Simulation summary

## As-doped wurtzite Al0.75Sc0.25N (2.08% anion substitution), zero pressure, single Al36Sc12N47As SQS realization, lowest switching path found with all atoms free to move independently, 48 f.u.
DFT-LDA results
remark: not checked against measurements
switching barrier: 67.5 meV per formula unit

## polar orthorhombic (Pca21) Hf0.5Zr0.5O2 with C on 3.12% of the anion sites and compensating vacancies on 3.12% of the O sites, zero pressure, single Hf16Zr16C2O60 SQS realization, lowest switching path found with all atoms free to move independently, 32 f.u.
DFT (PBEsol) results
remark: not checked against measurements
switching barrier: 44.3 meV per formula unit